Simulation summary

[DFT (r2SCAN)] AuSn in P63/mmc, NiAs-type phase, stretched in the [0001] direction under uniaxial stress conditions: transverse strain (along [2-1-10], at 10% tensile strain) = -3.7 %
[DFT (r2SCAN)] RhAl (rhodium aluminide) in Pm-3m, [100] tensile deformation with full transverse and shear relaxation: transverse strain (perpendicular to the load and to [010], at 15% tensile strain) = -4.6 %, transverse strain (perpendicular to the load and to [010], at 17.5% tensile strain) = -5.2 %, transverse strain (perpendicular to the load and to [010], at 20% tensile strain) = -5.8 %, transverse strain (perpendicular to the load and to [010], at 22.5% tensile strain) = -6.4 %, transverse strain (perpendicular to the load and to [010], at 25% tensile strain) = -7.0 %
[DFT (r2SCAN)] Mo (molybdenum) in Im-3m, ordered substitutional alloy with V occupying 1/16 of the Mo sites, Mo15V (Pm-3m), neutral cell, [100] uniaxial tension with lateral and shear stresses relaxed: transverse strain (perpendicular to the load and to [010], at 1% tensile strain) = -0.2 %, transverse strain (perpendicular to the load and to [010], at 2.5% tensile strain) = -0.6 %, transverse strain (perpendicular to the load and to [010], at 5% tensile strain) = -1.2 %, transverse strain (perpendicular to the load and to [010], at 7.5% tensile strain) = -1.8 %, transverse strain (perpendicular to the load and to [010], at 10% tensile strain) = -2.4 %, transverse strain (perpendicular to the load and to [010], at 12.5% tensile strain) = -3.2 %
[DFT (r2SCAN)] RuSi (ruthenium monosilicide) in Pm-3m, constant hydrostatic P = 8 GPa, tension ∥ [111], other σ_ij relaxed, σ and ε referenced to the state under P alone (remark: past the first instability in r2SCAN): transverse strain (perpendicular to the load and to [1-10], at 25% tensile strain) = -6.3 %, transverse strain (perpendicular to the load and to [1-10], at 27.5% tensile strain) = -6.9 %, transverse strain (perpendicular to the load and to [1-10], at 30% tensile strain) = -7.4 %, transverse strain (perpendicular to the load and to [1-10], at 32.5% tensile strain) = -7.9 %
[DFT (r2SCAN)] SiO2 (silica) in P42/mnm, rutile-type, [100] uniaxial tension, all other stress components relaxed: transverse strain (along [010], at 1% tensile strain) = -0.4 %, transverse strain (along [010], at 2.5% tensile strain) = -0.9 %, transverse strain (along [010], at 5% tensile strain) = -1.6 %, transverse strain (along [010], at 7.5% tensile strain) = -2.1 %, transverse strain (along [010], at 10% tensile strain) = -2.4 %
[DFT (r2SCAN)] La2O3 (lanthanum oxide) in P-3m1, A-type, tensile strain applied along [2-1-10], all other stresses kept at zero: transverse strain (perpendicular to the load and to [01-10], at 1% tensile strain) = -0.2 %, transverse strain (perpendicular to the load and to [01-10], at 2.5% tensile strain) = -0.5 %, transverse strain (perpendicular to the load and to [01-10], at 5% tensile strain) = -0.9 %
[DFT (r2SCAN)] ZrN (zirconium nitride) in Fm-3m, constant hydrostatic P = 4 GPa, tension ∥ [111], other σ_ij relaxed, σ and ε referenced to the state under P alone (remark: past the first instability in r2SCAN): transverse strain (perpendicular to the load and to [1-10], at 22.5% tensile strain) = -4.1 %, transverse strain (perpendicular to the load and to [1-10], at 25% tensile strain) = -4.3 %, transverse strain (perpendicular to the load and to [1-10], at 27.5% tensile strain) = -4.4 %, transverse strain (perpendicular to the load and to [1-10], at 30% tensile strain) = -4.5 %, transverse strain (perpendicular to the load and to [1-10], at 32.5% tensile strain) = -4.6 %, transverse strain (perpendicular to the load and to [1-10], at 35% tensile strain) = -4.7 %
[DFT (r2SCAN)] W (tungsten) in Im-3m, ordered Bi-for-W substitution (1 per 16 W sites), W15Bi (Pm-3m), neutral cell, [100] uniaxial tension with lateral and shear stresses relaxed: transverse strain (along [010], at 1% tensile strain) = -0.3 %, transverse strain (along [010], at 2.5% tensile strain) = -0.8 %, transverse strain (along [010], at 5% tensile strain) = -1.6 %, transverse strain (along [010], at 7.5% tensile strain) = -2.3 %, transverse strain (along [010], at 10% tensile strain) = -3.1 %, transverse strain (along [010], at 12.5% tensile strain) = -4.0 %
[DFT (r2SCAN)] Ru (ruthenium) in Fm-3m, [100] compression with full transverse and shear relaxation (remark: run without spin, though a magnetic state lies lower at the highest stress; past the first instability in r2SCAN): transverse strain (along [010], at 16% compressive strain) = 7.8 %
[DFT (r2SCAN)] SiC (silicon carbide) in F-43m, [221] tensile deformation with full transverse and shear relaxation: transverse strain (along [1-10], at 1% tensile strain) = 0.0 %, transverse strain (along [1-10], at 2.5% tensile strain) = 0.1 %, transverse strain (along [1-10], at 5% tensile strain) = 0.1 %, transverse strain (along [1-10], at 7.5% tensile strain) = 0.2 %, transverse strain (along [1-10], at 10% tensile strain) = 0.3 %, transverse strain (along [1-10], at 12.5% tensile strain) = 0.4 %
[DFT (r2SCAN)] AlAs in F-43m, under a constant hydrostatic pressure of 8 GPa, in tension along [100], other stresses relaxed, stress and strain counted from the hydrostatic state: transverse strain (along [010], at 1% tensile strain) = -0.4 %, transverse strain (along [010], at 2.5% tensile strain) = -0.9 %, transverse strain (along [010], at 5% tensile strain) = -1.8 %, transverse strain (along [010], at 7.5% tensile strain) = -2.6 %, transverse strain (along [010], at 10% tensile strain) = -3.3 %, transverse strain (along [010], at 12.5% tensile strain) = -4.0 %
[DFT (r2SCAN)] TaAl3 (tantalum trialuminide) in I4/mmm, TiAl3-type (D022) structure, pulled in tension along [001] under a constant hydrostatic pressure of 8 GPa, other stresses allowed to relax, with stress and strain zeroed at the pressurized state: transverse strain (along [100], at 15% tensile strain) = -1.7 %